{"formula": "monoclinic Ca₄IrZn", "sg": "C2/c", "case": "(001)-oriented surface, 5.5 Å film", "xc": "LDA", "D(E) averaged from about 0.2 eV below to about 0.2 eV above EF [states/eV per atom]": 0.687}
{"formula": "monoclinic TaTe₂Br₂", "sg": "C2/m", "case": "(110)-oriented surface, 11.1 Å film", "xc": "HISS", "D(E) averaged from about 0.2 eV below to about 0.2 eV above EF [states/eV per atom]": 0.310}
{"formula": "LaAg2Al2", "sg": "P4/nmm", "xc": "HSEsol", "D(E) averaged from about 0.2 eV below to about 0.2 eV above EF [states/eV per atom]": 0.525}
{"formula": "orthorhombic Fe₃N₂", "sg": "Pnma", "case": "(001)-oriented surface, 16.5 Å film", "xc": "PBEsol", "D(E) averaged from about 0.2 eV below to about 0.2 eV above EF [states/eV per atom]": 0.794, "spin polarization near the Fermi level [%]": -28.86, "maximum local spin moment [μ_B]": 2.041}
{"formula": "orthorhombic Ta₃Mo₂Rh", "sg": "Cmmm", "case": "(010)-oriented surface, 20.1 Å film", "xc": "vdW-DF-cx", "D(E) averaged from about 0.2 eV below to about 0.2 eV above EF [states/eV per atom]": 0.730}
{"formula": "orthorhombic TaPt₂Si₃", "sg": "Pmc2₁", "case": "(110)-oriented surface, 10.0 Å film", "xc": "PBEsol", "D(E) averaged from about 0.2 eV below to about 0.2 eV above EF [states/eV per atom]": 0.396}
{"formula": "TaVMoC2", "sg": "R3m", "case": "(11-20) surface, 7.6 Å film", "xc": "optB88-vdW", "D(E) averaged from about 0.2 eV below to about 0.2 eV above EF [states/eV per atom]": 0.742}
{"formula": "hexagonal BaCuBi", "sg": "P6̄m2", "xc": "v2-sregTM", "D(E) averaged from about 0.2 eV below to about 0.2 eV above EF [states/eV per atom]": 0.300, "average vF [10⁵ m/s]": 2.217}